crystal; case; method; remark; result
trimethylsilyl-passivated SiO2 (101) surface (α-cristobalite model) with 2.4 ≡Si-O-SiMe3 and 2.4 OH per nm²; etch step (*O)Si(CH3)3 + HCl(g) → *OH + SiCl(CH3)3(g) (HCl breaking the last Si-O back bond), 1.63 nm^2 surface supercell; r²SCAN+rVV10; -; "Si-Cl distance at the transition state (a bond that the reaction forms) 2.60 Å; O-H distance at the transition state (a bond that the reaction forms) 1.04 Å; Cl-H distance at the transition state (a bond that the reaction breaks) 1.78 Å; Si-O distance at the transition state (a bond that the reaction breaks) 2.01 Å; lower bound on the transition state's imaginary frequency 144 cm-1"
amorphous Si3N4 with 4.3 NH2 and 4.3 NH per nm²; etch step (*N)3Si(NH2) + HCl(g) → (*N)2SiCl(NH2) + *NH (HCl breaking the Si-N back bond), at a site where one Si atom starts bonded to N at 1.73, N at 1.73, N at 1.79, N at 1.79 Å, 1.16 nm² cell; r²SCAN+rVV10; "one patch of a glass that a learned potential made; one site of one small amorphous model; the saddle covers only a later part of the step; the surface is metastable, as it has a lower form"; "Si-Cl distance at the transition state (a bond that the reaction forms) 2.25 Å; N-H distance at the transition state (a bond that the reaction forms) 1.03 Å; Cl-H distance at the transition state (a bond that the reaction breaks) 2.18 Å; Si-N distance at the transition state (a bond that the reaction breaks) 2.29 Å; lower bound on the transition state's imaginary frequency 56 cm-1"